Calculated properties

Task: estimate the DFT (r2SCAN) result for an O atom (bonded to 3 Ga; 3.39 Å from the defect) at interstitial H (charge -1; as a hydroxyl; nearest metals Ga at 2.4 Å, Ga at 2.5 Å, Ga at 2.7 Å, Ga at 2.7 Å and Ga at 2.8 Å) in Ga₂O₃ in the amorphous phase (remark: not checked against measurements; a learned potential made the glass; metals trap two of the electrons; without the cell's charged background, about 0.2 eV higher per unit of positive charge; with the core hole its sign may differ).
Answer: initial-state ΔBE(O 1s) vs. the O mean in the defect-free film -0.13 eV and O 1s binding energy shift without final-state effects, relative to the same atom in the absence of the defect 0.04 eV

Q: What does DFT (r2SCAN) give for an O atom (bonded to 1 In, 1 Ga and 1 Zn; 3.62 Å from the defect) at an O vacancy holding one H (charge -1; as H on metal; the missing O was bonded to 1 In and 2 Zn; nearest metals Zn at 1.6 Å, Zn at 1.8 Å, In at 1.8 Å, In at 2.8 Å and Zn at 2.8 Å) in amorphous oxide with a metal composition of In:Ga:Zn = 1:1:4 (remark: not checked against measurements; a learned potential made the glass; metals trap two of the electrons, and in HSE06 such forms are almost never as stable as charge +1; without the cell's charged background, about 0.2 eV higher per unit of positive charge; with the core hole its sign may differ)?
A: The initial-state ΔBE(O 1s) vs. the O mean in the defect-free film is -0.45 eV and the O 1s binding energy shift without final-state effects, relative to the same atom in the absence of the defect is -0.23 eV.